{"compound": "a free-standing (101) film of 8 cation layers cut from polar orthorhombic (Pca21) Hf0.5Zr0.5O2", "system": "polar axis c, Hf and Zr in alternate planes, with 2 H2O taken up on each face per 37 Å² cell", "method": "one-shot HSE06 on r²SCAN+rVV10 orbitals and geometries", "remark": "not checked against measurements; the bare film is only metastable; it may have no barrier to the lower form; sensitive to the arrangement of H; only metastable", "ionisation potential shift relative to the clean slab (measured from the bulk valence band maximum, averaged over the two faces) [eV]": -0.74}